Computed values

With HSEsol, we obtain for Hg2MgZn5S4Te4 (space group P1) (remark: doubtful: it includes the strain energy of another functional's geometry) an energy of mixing from HgZn3S2Te2 and HgMg3S2Te2 in the Cm structure of -13.43 meV/atom.